Calculated properties

Calculations on a Hf atom (bonded to 6 O at 2.03 to 2.15 Å; 2.3 Å from the defect's centre; 6.2 Å into the monoclinic HfO2 from the other interface) at an O vacancy (charge +2; 5.9 Å into the monoclinic HfO2 from the interface) in a stack of m-phase HfO₂(001) on an amorphous SiO₂ layer with HSE06 ΔSCF (remark: atoms' shifts narrowly missed their lab check; one small model of the interface; the frozen core made Hf's shifts 21% too large in test molecules) yield a XPS binding-energy shift of Hf 4f from the same atom's defect-free value of 0.51 eV.